DFT results

Calculations on Bi migration by the vacancy mechanism in Nb (Im-3m) (on Nb's site, paired with a vacancy of Nb) with RPBE on r2SCAN geometries (remark: the same calculation in r2SCAN missed its lab check on differences between solutes) yield an E_a for diffusion, equilibrium c_v of 2.96 eV and an activation energy of diffusion at a fixed vacancy concentration of 0.35 eV.